First-principles data

| Compound | Theory | Shortest distance to an Pt atom at the most stable adsorption site [angstrom] | Δz from the clean surface's topmost atom, at the most stable binding site [angstrom] | QTAIM (Bader) charge at the minimum-energy site [e] | Unsigned Hirshfeld spin moment of the adatom in its ground-state adsorption site [Bohr magnetons] |
|---|---|---|---|---|---|
| H monomer on Pt(100) | r2SCAN+rVV10 | 1.74 | 1.10 | -0.05 | 0.00 |